Computed values

Within GGA-PBEsol, anatase titania is found to have a max. Γ phonon freq. (computed cell) of 621.4 1/cm.
ZnMgCd₂S₂Se₂ (space group P3m1, No. 156) (1:1 superlattice) was studied in GGA-PBEsol, where its m_e* equals 0.13 mₑ.
NbTaSrLi₂O₇ (space group P4/mmm, No. 123) (2:2 superlattice) was studied in SevenNet-0 (machine-learned potential), where its bulk modulus equals 100 GPa.
NiCoSi₂ (space group Pmm2, No. 25) was studied in LDA (remark: doubtful: it includes the strain energy of another functional's geometry), where its formation enthalpy equals -0.56 eV/atom.